DFT results

Compound	Space group	Case	Functional	Result
RbScZnPo3	Cmcm	-	r2SCAN+rVV10	enthalpy of formation -0.92 eV/atom
K2NbP2	Ibam	-	r2SCAN+rVV10	average volume per atom 29.5 Å3/atom
LaRhIn$_5$	P4/mmm	-	r²SCAN	resistivity ρ at 300 K 13.7 μΩ-cm
Sr$_2$Ge$_2$TeO$_9$	I222	-	r²SCAN	average volume per atom 13.4 Å3/atom
Y$_4$Ag$_3$Si	P4/mmm	-	r²SCAN	density 6.31 g/cm^3; density of states at the Fermi level 0.479 per eV per atom
Li5NiCuSi2	P21/m	-	r²SCAN	density 3.01 g/cm^3; formation energy with respect to competing phases 33 meV atom⁻¹; crystal binding energy relative to isolated atoms 3.14 eV/atom; density of states at the Fermi level 0.38 per eV per atom
Sc4Ir7Si6	Im-3m	-	PBEsol, Reuss's bound at 300 K	bulk modulus in the Reuss approximation at room temperature calculated with the PBEsol functional 199.7 GPa
K$_2$BaSbH	P4/mmm	-	HSE	calculated electronic band gap 1.12 eV
LiAgSe	P4/nmm	-	r²SCAN	enthalpy of formation -0.76 eV/atom
Sr₂TlN	No. 63	-	r2SCAN+rVV10	spin polarization of the current (negative for minority spin) 0.0 %; RMS Fermi velocity v$_F$,rms 4.33 10⁵ m/s; smallest principal plasma frequency 0.83 eV; ρλ product 30.7 10⁻¹⁶ Ω m²; ρλ along the best axis 16.2 10⁻¹⁶ Ω m²; (ρλ)_max (worst axis) 225.2 10⁻¹⁶ Ω m²
CsSn$_2$I$_5$	I4/mcm	-	r2SCAN+rVV10	density 5.15 g/cm^3; formation energy with respect to competing phases 6 meV atom⁻¹; crystal binding energy relative to isolated atoms 2.73 eV/atom
As$_2$TeSe$_2$	R$\bar{3}$m	-	vdW-DF-cx	enthalpy of formation -0.05 eV/atom
ScTeI	Pmmn	orbitals: I Sc Te	r2SCAN+D4	energy per unit area required to peel a layer from the bulk 11.4 meV/Å²; monolayer VBM I(s) fraction 0.0 %; I p-projected share of the highest occupied states of the isolated monolayer 20 %; monolayer VBM Sc(s) fraction 0.0 %; Sc d-orbital contribution to the VBM of an isolated layer 11 %; monolayer VBM Te(s) fraction 0.0 %
MgHfH$_4$	R$\bar{3}$m	-	PBEsol, at 300 K with vibrations	V(300 K) from PBEsol including phonons 8.85 Å3/atom
La$_2$LuTh	P$\bar{3}$m1	-	GGA-PBEsol	average volume per atom 31.6 Å3/atom
Bi$_5$O$_4$S$_2$Cl$_3$	I4mm	-	r2SCAN+rVV10	average volume per atom 19.9 Å3/atom
alpha-TiAu	-	-	GGA-PBEsol	phonon contribution to the resistivity at room temperature along the best-conducting axis 12.45 μΩ-cm; resistivity anisotropy ρ$_{max}$/ρ$_{min}$ 2.38; phonon-limited electrical resistivity at 77 K from the Ziman formula 2.29 μΩ-cm; temperature coefficient of the phonon-limited resistivity at room temperature 0.371 % per K; electron momentum relaxation time at room temperature (Drude model) 19.7 fs; unscreened plasma energy ħω_p calculated with the PBEsol functional 4.01 eV
LuY$_2$C$_6$	I4/mmm	-	r²SCAN	enthalpy of formation -0.34 eV/atom
K$_2$PdH$_5$	P4/mmm	-	r2SCAN+rVV10	magnetization M 0.00 μ_B/atom
TlFeF$_4$	P4/mmm	-	r²SCAN	magnetization M 0.00 μ_B/atom
ferroelectric RDP (RDP)	-	-	r2SCAN+rVV10	magnetization M 0.00 μ_B/atom
Tl$_2$Pd$_3$AuSe$_6$	P$\bar{3}$m1	-	r2SCAN+rVV10	enthalpy of formation -0.34 eV/atom
K$_3$Ta$_3$O$_6$(BO$_3$)$_2$	P$\bar{6}$2m	-	r2SCAN, for one domain at 0 K	unsigned longitudinal piezoelectric modulus d in the c direction 0.0 pC/N
ordered SrGa$_{1.25}$Al$_{0.75}$O$_4$	P1	start: r²SCAN	G0W0@r2SCAN	lowest direct E$_g$^QP (G0W0 from r2SCAN) 6.37 eV; r2SCAN-based G0W0 direct–fundamental gap difference 0.00 eV